DFT results

Compound; System; Method; Remark; Activation energy for molecular desorption from the Arrhenius equation at 250 °C [eV]; Decadic logarithm of the molecular desorption rate constant in s⁻¹ at 150 °C; Decadic logarithm of the molecular desorption rate constant in s⁻¹ at 250 °C; Decadic logarithm of the molecular desorption rate constant in s⁻¹ at 350 °C; Decadic logarithm of the molecular desorption rate constant in s⁻¹ at 450 °C
a-HfO₂ with an OH site density of 6.7 sites/nm²; "H2O adsorbed on a full inhibitor layer of 1-octanethiol (bound by OctSH + OH* → C8H17S* + H2O; 4.2 per nm²), 1.19 nm² cell"; transition-state theory on HSE06-D3(BJ)//r2SCAN+rVV10; "r2SCAN+rVV10 missed its lab check on layers' densities and losses; one patch of a glass that a learned potential made"; 0.90; 5.9; 8.0; 9.4; 10.3